Calculated properties

La3HfBi5 (P63/mcm) | r2SCAN+rVV10 | magnetic moment: 0.0 μ_B/atom
Na2S3 (Cmcm) | r2SCAN+rVV10 | magnetic moment: 0.0 μ_B/atom